cubic K2PtCl6 (111)/trigonal La2O3 (0001) interface; r2SCAN+rVV10 with HSE06 band edges; VBO (K2PtCl6 − La2O3) -1.51 eV; CBO (K2PtCl6 − La2O3) -3.85 eV
HfPt3/4H-SiC (000-1) interface; r2SCAN with HSE06 band edges (remark: this method failed its lab check); Schottky barrier Φn 1.46 eV; Schottky barrier Φp 1.67 eV
trigonal Ca(OH)2 (0001)/rutile-type IrO2 (100) stack; r2SCAN+rVV10 (remark: this method missed its lab check); zero-frequency relative permittivity of the film's bulk crystal in the out-of-plane direction 4.34; bulk ε∞,zz of the film material (z along the film normal) 2.49
film of a-Hf0.6Ti0.4O2 on 4H-SiC; r2SCAN with hybrid band edges (remark: a learned potential made the glass; this method failed a lab check: barrier for electrons); electron tunneling barrier 0.229 eV
junction formed by a Ti5Si3 layer with (0001) orientation on a Si0.5Ge0.5(111) substrate; DFT-r2SCAN (remark: an idealized interface; this method failed its lab check); ΦBn 0.47 eV; φB,p 0.13 eV
P-3m1 MgI2(0001) on R-3m BaGeF6(11-20); r2SCAN+rVV10 with HSE06 band edges; VBO (MgI2 − BaGeF6) 3.92 eV; CBO (MgI2 − BaGeF6) -0.50 eV
monoclinic Bi2O3 (010)/tetragonal ZnF2 (101) interface; r2SCAN+rVV10 with HSE06 band edges; VBO (Bi2O3 − ZnF2) 3.04 eV
cubic Mg2Sn (111)/cubic CsCl (110) stack; r2SCAN+rVV10; interfacial work of separation 0.46 J m⁻²; d_min (film–substrate) 2.51 Å; interface dipole potential 1.67 eV
cubic Rb2PbCl6 (110)/cubic InAs (110) interface; r2SCAN+rVV10 with HSE06 band edges; VBO (Rb2PbCl6 − InAs) -2.31 eV; CBO (Rb2PbCl6 − InAs) -0.32 eV
NaCl-type TbTe (100)/hexagonal Na3As (0001) stack; r2SCAN+rVV10 (remark: this method failed a lab check: work of separation); interfacial work of separation 0.43 J m⁻²
a-HfO2 covered by crystalline TiWN2, interfacial oxygen 2 nm⁻²; r2SCAN with HSE06 band edges (remark: a learned potential made the glass; doubtful); Schottky barrier Φp 3.706 eV
O in place of As or P at the interface of In0.5Ga0.5P on GaAs(001), 0.78×10¹⁴ per cm²; DFT-r2SCAN; E(solute at interface) − E(solute in bulk GaAs) -0.54 eV; E(solute at interface) − E(solute in bulk In0.5Ga0.5P) -0.01 eV
ML phosphorene contacted by ZrSiTe; r2SCAN+rVV10 with HSE06 band edges (remark: this method failed a lab check: a barrier's change between two contacts, against spectra); Schottky barrier Φn 0.971 eV; Schottky barrier Φp 0.546 eV
cubic PbF2 (111)/trigonal ZrS2 (0001) stack; r2SCAN+rVV10; interfacial work of separation 0.27 J m⁻²; d_min (film–substrate) 3.16 Å; interface dipole potential 0.25 eV
YIn on InGaP2(001); r2SCAN with HSE06 band edges (remark: this method failed its lab check); Schottky barrier Φn 0.48 eV; Schottky barrier Φp 1.26 eV
ML MoSi2N4 contacted by Os (10-10); r2SCAN+rVV10; unrelaxed W_sep 0.526 J m⁻²; vertical separation dz at the interface 2.982 Å; work function Φ of the contact 5.166 eV; change in E_vac after adding the 2D layer -1.155 eV